First-principles data

compound  system  theory  remark  C_Q(⁶⁷Zn) [MHz]  asymmetry parameter of the nuclear quadrupole interaction
low-density a-InGaZnO<sub>4</sub> (ρ = 5.53 g/cm³)  Zn atom (bonded to 4 O at 1.91 to 2.11 Å), defect-free, quenched sample 3  DFT (r2SCAN)  such values missed their lab check; a learned potential made the glass; the sign means little, as η is near 1  22.0  0.92